{"formula": "the aqueous cleavage of the Si-N bond of Si(NHSiH3)2(NH2)-NH2 (a cluster model of silicon nitride) by H3PO4", "case": "3 further explicit waters, etchant at 1 mol/L, associative path", "xc": "r²SCAN-D4/SMD//B3LYP-D4", "remark": "this method missed its lab check; no saddle was found, so a constrained structure stands in for it", "Gibbs energy of the first transition state relative to the separated reactants (Si-O forms, 25 °C) [kJ/mol]": 9.1}
{"formula": "aqueous reaction between HCl and Ge(OH)3-Cl that breaks the Ge–Cl bond", "case": "3 further explicit waters, etchant at 1 mol/L, its parts already together, associative path", "xc": "ωB97M-V/SMD//B3LYP-D4", "remark": "this method missed its lab check; in ωB97M-V/SMD it lies below a neighboring minimum, so is no barrier from that side", "Gibbs energy of the first transition state relative to the separated reactants (Ge-Cl forms, 25 °C) [kJ/mol]": 19.4, "Gibbs energy of the second transition state relative to the separated reactants (Ge-Cl breaks, 25 °C) [kJ/mol]": 19.7}
{"formula": "aqueous cleavage of the Si-C bond of SiF3-CH=CH2 (a cluster model of a low-k film, as made or after a plasma) by acid hydrolysis with H3O⁺", "case": "3 further explicit waters, etchant at 1 mol/L, associative path", "xc": "LC-ωPBE-D3(BJ)/SMD//B3LYP-D4", "remark": "this method missed its lab check; no saddle was found, so a constrained structure stands in for it; in ωB97M-V/SMD it lies below a neighboring minimum, so is no barrier from that side; probably too high, as the hydronium must stay beside the bond", "Gibbs energy of the first transition state relative to the separated reactants (Si-O forms, 25 °C) [kJ/mol]": 54.5}
{"formula": "aqueous oxidation of the Si-Si bond of Si(OSiH3)(SiH3)(OH)-SiH3 (a cluster model of silicon with oxygen) by peracetic acid", "case": "3 further explicit waters, etchant at 1 mol/L, multistep oxidation", "xc": "ωB97M-V/SMD//B3LYP-D4", "remark": "this method missed its lab check; no saddle was found, so a constrained structure stands in for it", "Gibbs energy of the first transition state relative to the separated reactants (Si-O forms, 25 °C) [kJ/mol]": 69.8}
{"formula": "reaction of the OH⁻ anion with Si(OSiH3)F2–OSiH3 (model compound for SiO2) that cleaves the Si–O linkage in water", "case": "1 further explicit water, etchant at 1 mol/L, associative path", "xc": "ωB97M-V/SMD//B3LYP-D4", "remark": "this method missed its lab check; in ωB97M-V/SMD it lies below a neighboring minimum, so is no barrier from that side; with so few waters the separated reactants lie too high, so the etchant seems too reactive", "Gibbs energy of the first transition state relative to the separated reactants (Si-O forms and H transfer, 25 °C) [kJ/mol]": 20.4}
{"formula": "cleavage of the Si–Br bond by water, assisted by H3PO4, in the Si(SiH3)3–Br cluster model of halogen-etched silicon in aqueous solution", "case": "3 further explicit waters, etchant at 1 mol/L, associative path", "xc": "r²SCAN-D4/SMD//B3LYP-D4", "remark": "this method missed its lab check; no saddle was found, so a constrained structure stands in for it", "Gibbs energy of the first transition state relative to the separated reactants (Si-O forms, 25 °C) [kJ/mol]": 36.8}
{"formula": "wet-etch step in which aqueous OH⁻ with N(CH3)4⁺ cleaves the Ge-Ge bond of Ge(GeH3)3-GeH3 (cluster model of Ge)", "case": "3 further explicit waters, etchant at 1 mol/L, its parts already together, direct path with no adduct", "xc": "LC-ωPBE-D3(BJ)/SMD//B3LYP-D4", "remark": "this method missed its lab check; no saddle was found, so a constrained structure stands in for it", "Gibbs energy of the first transition state relative to the separated reactants (Ge-O forms and Ge-Ge breaks, 25 °C) [kJ/mol]": 111.5}
{"formula": "the aqueous cleavage of the Ge-O bond of Ge(OGeH3)(OH)2-OGeH3 (a cluster model of GeO2) by H2O2 (keeping its O-O bond)", "case": "3 further explicit waters, etchant at 1 mol/L, associative path", "xc": "ωB97M-V/C-PCM//B3LYP-D4", "remark": "this method missed its lab check", "Gibbs energy of the first transition state relative to the separated reactants (Ge-O forms and H transfer, 25 °C) [kJ/mol]": 54.3, "Gibbs energy of the first intermediate relative to the separated reactants (adduct, 25 °C) [kJ/mol]": 46.6, "Gibbs energy of the second transition state relative to the separated reactants (H transfer, 25 °C) [kJ/mol]": 57.5, "Gibbs energy of the third transition state relative to the separated reactants (Ge-O breaks, 25 °C) [kJ/mol]": 41.0}
{"formula": "Ge–N bond cleavage in GeF3-NHGe(OH)3 (a cluster model of an oxidized germanium nitride surface) by OH⁻ in aqueous solution", "case": "3 further explicit waters, etchant at 1 mol/L, associative path", "xc": "r²SCAN-D4/SMD//B3LYP-D4", "remark": "this method missed its lab check; no saddle was found, so a constrained structure stands in for it", "Gibbs energy of the first transition state relative to the separated reactants (Ge-O forms, 25 °C) [kJ/mol]": -8.1}